When Fe3Ni3Se8 [C2/m, #12] (biaxially strained by -3% in the (001) plane) is calculated with DFT (LDA), the magnetic moment is 0.07 μB per atom.